Calculated properties

Calculations on Cu at the Ti position in anatase titania (charge -1, spin 1, about D2d symmetry, nucleus: Ti with 6 O at 1.90 to 2.01 Å, 3.01 Å from the atom with the most spin, mean of 4 alike) with r²SCAN on HSE06 geometries (remark: hardly checked against measurements for such a metal; in a test radical the isotropic part was over 25% off the all-electron value) yield a ⁴⁷Ti Fermi contact term a_iso of 1.07 MHz and an anisotropic HFCC b(⁴⁷Ti) in A∥ = A_iso + 2b of 0.19 MHz.